{"formula": "ordered WGe0.5Si1.5", "sg": "Amm2, No. 38", "xc": "r²SCAN+D3(BJ)", "average DOS within approximately ±0.4 eV of the Fermi level [states/eV per atom]": 0.135}
{"formula": "Li2NbOsO6", "sg": "R-3", "xc": "DFT-LDA", "average DOS within approximately ±0.4 eV of the Fermi level [states/eV per atom]": 0.519, "electron spin polarization in an energy window around EF [%]": 0.61, "largest atomic spin magnetic moment [Bohr magnetons]": 0.033}
{"formula": "Cu3Al", "sg": "Pmmn", "case": "neutral Cu-on-Al antisite, 32-atom cell", "xc": "r²SCAN", "average DOS within approximately ±0.4 eV of the Fermi level [states/eV per atom]": 0.292}
{"formula": "Zr2CSn MAX phase", "case": "neutral V(Sn) center, 32-site supercell", "xc": "GGA-PBE", "average DOS within approximately ±0.4 eV of the Fermi level [states/eV per atom]": 0.457}
{"formula": "scandium monoselenide", "sg": "I4/mmm, No. 139", "case": "Br(Se) center, -1.6% (001) epitaxial strain, dopant fraction 1/16", "xc": "GGA-PBE", "average DOS within approximately ±0.4 eV of the Fermi level [states/eV per atom]": 0.624}
{"formula": "AuCu3Sn4", "sg": "P-3m1, No. 164", "xc": "WC", "average DOS within approximately ±0.4 eV of the Fermi level [states/eV per atom]": 0.331}
{"formula": "silicon carbide", "sg": "C2, No. 5", "case": "As(C) center (site 2 of 3), 1/15 substitution", "xc": "GGA-PBE", "average DOS within approximately ±0.4 eV of the Fermi level [states/eV per atom]": 0.123}
{"formula": "titanium nitride", "case": "O(N) center, 1/16 substitution", "xc": "GGA-PBEsol", "average DOS within approximately ±0.4 eV of the Fermi level [states/eV per atom]": 0.400}
{"formula": "Si3C", "sg": "R-3m, No. 166", "case": "P(Si) center (next to 3 C), dopant: P, 16.7%", "xc": "DFT-LDA", "average DOS within approximately ±0.4 eV of the Fermi level [states/eV per atom]": 0.230}
{"formula": "Ba2SbTaO6", "sg": "P4/mmm, No. 123", "xc": "r²SCAN", "average DOS within approximately ±0.4 eV of the Fermi level [states/eV per atom]": 0.117}
{"formula": "Sn2In2Se5", "sg": "Cm", "xc": "rSCAN", "average DOS within approximately ±0.4 eV of the Fermi level [states/eV per atom]": 0.251}
{"formula": "VNbO4", "sg": "Pmma", "case": "neutral O vacancy (next to 1 Nb and 2 V), 24-atom cell", "xc": "r²SCAN", "average DOS within approximately ±0.4 eV of the Fermi level [states/eV per atom]": 0.333, "electron spin polarization in an energy window around EF [%]": 53.83, "M_tot per cell [Bohr magnetons]": 6.775, "largest atomic spin magnetic moment [Bohr magnetons]": 1.310}
{"formula": "ordered Si1.5Ge0.5C", "sg": "I-4m2, No. 119", "case": "Bi(Si) center (next to 4 C), 1/15 substitution", "xc": "GGA-PBE", "average DOS within approximately ±0.4 eV of the Fermi level [states/eV per atom]": 0.240}
{"formula": "FeCu4Al5", "sg": "P4/mmm, No. 123", "case": "Ru(Fe) center, 1/4 substitution", "xc": "WC", "average DOS within approximately ±0.4 eV of the Fermi level [states/eV per atom]": 0.308}
{"formula": "Cu", "sg": "Fm-3m", "case": "neutral H interstitial, 27-atom cell", "xc": "GGA-PBEsol", "average DOS within approximately ±0.4 eV of the Fermi level [states/eV per atom]": 0.284}
{"formula": "cobalt(II) selenide(11-20) surface", "sg": "P6_3/mmc, No. 194", "case": "thickness t = 3.5 Å", "xc": "GGA-PBEsol", "average DOS within approximately ±0.4 eV of the Fermi level [states/eV per atom]": 0.752}
{"formula": "Si4C3Ge", "sg": "Pmm2, No. 25", "xc": "r²SCAN", "average DOS within approximately ±0.4 eV of the Fermi level [states/eV per atom]": 0.100}
{"formula": "cadmium tin phosphide", "sg": "R3m, No. 160", "case": "Ag(Cd) center, 1/7 substitution", "xc": "PBE+D3(BJ)", "average DOS within approximately ±0.4 eV of the Fermi level [states/eV per atom]": 0.191}
{"formula": "ordered Si0.5Sn0.375Ge0.125", "sg": "P-43m, No. 215", "xc": "GGA-PBEsol", "average DOS within approximately ±0.4 eV of the Fermi level [states/eV per atom]": 0.037}
{"formula": "B2 MnPd", "expt.": "MnPd (CuAuI type, P4/mmm): ordered moment = 4.4 μB (for Mn, 298 K, neutron diffraction)", "xc": "SCAN", "average DOS within approximately ±0.4 eV of the Fermi level [states/eV per atom]": 0.473, "largest atomic spin magnetic moment [Bohr magnetons]": 4.183}
{"formula": "TaWS3Te", "sg": "P3m1", "xc": "optB88-vdW", "remark": "doubtful", "average DOS within approximately ±0.4 eV of the Fermi level [states/eV per atom]": 0.377}
{"formula": "titanium trialuminide", "sg": "C2/m, No. 12", "case": "neutral V(Al) center (next to 12 Al), 24-site supercell", "xc": "GGA-PBE", "average DOS within approximately ±0.4 eV of the Fermi level [states/eV per atom]": 0.636}
{"formula": "PtPdSi2", "sg": "P21/m", "case": "Au substituting for Pd, under -3% of biaxial strain in the (010) plane (on the ordered crystal's own axes), 1 in 8", "xc": "GGA-PBEsol", "average DOS within approximately ±0.4 eV of the Fermi level [states/eV per atom]": 0.247}
{"formula": "BaCaAl8", "sg": "Cmmm", "case": "Cs substituting for Ba, 1 in 4", "xc": "WC", "average DOS within approximately ±0.4 eV of the Fermi level [states/eV per atom]": 0.290}
{"formula": "ZrNi4Zn", "sg": "F-43m, No. 216", "xc": "GGA-PBEsol", "average DOS within approximately ±0.4 eV of the Fermi level [states/eV per atom]": 0.681}
{"formula": "Pt7Au", "sg": "Fm-3m", "case": "Pd substituting for Pt (next to 2 Au and 10 Pt), 14.3% Pd", "xc": "DFT-LDA", "remark": "doubtful", "average DOS within approximately ±0.4 eV of the Fermi level [states/eV per atom]": 1.314}
{"formula": "PtCdGa", "sg": "F-43m, No. 216", "xc": "GGA-PBE", "average DOS within approximately ±0.4 eV of the Fermi level [states/eV per atom]": 0.412}
{"formula": "W3GeSi5", "sg": "Fmm2", "xc": "GGA-PBE", "average DOS within approximately ±0.4 eV of the Fermi level [states/eV per atom]": 0.162}
{"formula": "barium cuprate", "sg": "Cmcm, No. 63", "case": "N(O) center (6-fold site), dopant: N, 25%", "xc": "PBEsol+D3(BJ)", "average DOS within approximately ±0.4 eV of the Fermi level [states/eV per atom]": 0.459}
{"formula": "ordered In0.5Ga0.5As0.5Sb0.5", "sg": "R3m, No. 160", "case": "Sn(Sb) center, 1/7 substitution", "xc": "r²SCAN", "average DOS within approximately ±0.4 eV of the Fermi level [states/eV per atom]": 0.137}
{"formula": "NiAl5", "sg": "P2/m, No. 10", "case": "neutral Ni(Al) center (next to 10 Al and 2 Ni), 36-site supercell", "xc": "GGA-PBEsol", "average DOS within approximately ±0.4 eV of the Fermi level [states/eV per atom]": 0.376}
{"formula": "rock-salt nickel oxide", "xc": "GGA-PBE", "remark": "not the ground state; doubtful", "average DOS within approximately ±0.4 eV of the Fermi level [states/eV per atom]": 0.583}